We ran ωB97M-V/SMD//B3LYP-D4 on the aqueous cleavage of the Si-O bond of Si(OH)3-OSi(OH)3 (a cluster model of SiO2) by water (helped by H2SO4) (3 further explicit waters, etchant at 1 mol/L, its parts already together, associative path) (remark: this method missed its lab check) and found that its Gibbs energy barrier at 25 °C (largest rise from the reactants or any minimum reached first) is 70.8 kJ/mol and its log10 of the Eyring rate per bond in s⁻¹ (25 °C, 1 mol/L of preassociated etchant) is 0.4. When an In atom (with a share of the trapped electrons; neighbours O at 2.13, 2.16, 2.22 and 2.26 Å; nearest metal In at 2.80 Å; 2.09 Å from the defect) at an O vacancy holding one H (charge -1; as H on metal; the missing O was bonded to 2 In and 2 Ga; nearest metals Ga at 2.0 Å, In at 2.1 Å, In at 2.2 Å, Ga at 2.2 Å and In at 3.5 Å) in amorphous 3:2:1 indium-gallium-zinc oxide is calculated with HSE06 ΔSCF on r²SCAN geometries (remark: not checked against measurements; a learned potential made the glass; metals trap two of the electrons, and in HSE06 such forms are almost never as stable as charge +1; without the cell's charged background, about 0.2 eV higher per unit of positive charge), the core-level In 3d binding-energy shift (relative to its element's mean in the defect-free film) is -0.53 eV. We ran ωB97M-V//r²SCAN+rVV10 on the reaction Hf* + 4 F* + 2 CH4(g) → HfF2(CH3)2(g) + 2 HF(g) at the added Hf atom (originally bonded to 6 F) on HfF₄ (100) with one HfF₄ unit added (A = 1.52 nm² per surface cell) (remark: r2SCAN+rVV10 missed its lab check on which materials etch) and found that its overall reaction energy per atom removed is 6.72 eV. When a substrate-free ZrO₂ film 6 cation layers thick, cut parallel to the (1̄11) plane of the monoclinic P21/c crystal (H₂O coverage of 2 per 44 Å² on each side) is calculated with PBEsol on r²SCAN+rVV10 geometries (remark: not checked against measurements), the energy relative to the bulk monoclinic (P21/c) phase and free H2O at 0 K is 38.5 meV per cation. When an In atom (neighbours O at 2.11, 2.12, 2.17, 2.20 and 2.21 Å; nearest metal Ga at 3.10 Å; 4.76 Å from the defect) at an O vacancy holding one H (charge 0; as H on metal; the missing O was bonded to 1 In, 1 Ga and 1 Zn; nearest metals Zn at 2.0 Å, Ga at 2.2 Å, In at 2.2 Å, Ga at 3.0 Å and Zn at 3.5 Å) in amorphous 2:1:1 indium-gallium-zinc oxide is calculated with DFT-r2SCAN (remark: not checked against measurements; a learned potential made the glass; the structure isn't a minimum in HSE06; it may ionize in a larger cell; this method's Ga and In couplings were 30 to 70% too small in two measured radicals; the isotropic part lacks core polarization; this form is never the stable one in HSE06), the isotropic ¹¹⁵In hyperfine coupling is 137 MHz, the principal ¹¹⁵In hyperfine value (smallest in size) is 125 MHz, the principal ¹¹⁵In hyperfine value (middle in size) is 126 MHz and the principal ¹¹⁵In hyperfine value (largest in size) is 158 MHz. We ran HSE06//r²SCAN+rVV10 on AlN(10-10), with one NH2 on each top Al and one H on each top N, after replacing 6.5 NH2 per nm² by F (A = 0.93 nm² per surface cell) and found that its shift of the vacuum level from the unmodified surface (against the potential deep in the slab) is 2.57 eV. We ran r²SCAN+rVV10 on ZrO₂ in the tetragonal P42/nmc structure with Ca replacing 3.12% of the cations, charge-balanced by vacancies on 1.56% of the O sites (epitaxial constraint: polar phase (111), biaxial strain 0%, orientation of lowest energy for this phase, 1 SQS, Zr₃₁CaO₆₃) and found that its volume per cation site is 33.76 Å³ and its mean in-plane stress (positive if tensile) is 1.0 GPa. We ran r²SCAN + transition-state theory on amorphous indium gallium zinc oxide (In:Ga:Zn = 2:1:3 in atomic ratio) with interstitial hydrogen (structure 5, 162 atoms per cell) (remark: a learned potential made the glass; the activation energy is too high, to judge by measurements) and found that its activation energy of the defect's diffusivity (charge +1, 100 to 400 °C) is 1.44 eV and its log10 of the diffusivity's Arrhenius prefactor in cm²/s (charge +1, 100 to 400 °C) is -1.4.